First-principles data

When CoTi₂ in Fd-3m, No. 227 is calculated with r²SCAN, the mean Bader charge (Ti) is 0.97 e and the mean Bader charge (Co) is -1.95 e. When Mn₃N₂ in R-3c, No. 167 is calculated with r²SCAN, the mean Bader charge (Mn) is 1.09 e and the mean Bader charge (N) is -1.64 e.